{"formula": "Ga1 Ge1 P1", "sg": "P3m1", "case": "+1.5% shear deformation between [0001] and [11-20]", "xc": "Hartree-Fock+SOC", "strain energy per atom [meV atom⁻¹]": 0.956, "shear stress τ [GPa]": 0.921}
{"formula": "S3 Te2 Zn5", "sg": "C2", "case": "+3% [010] uniaxial strain, lateral dimensions fixed", "xc": "PBEsol", "strain energy per atom [meV atom⁻¹]": 5.477, "axial stress under uniaxial loading (tensile positive) [GPa]": 2.587}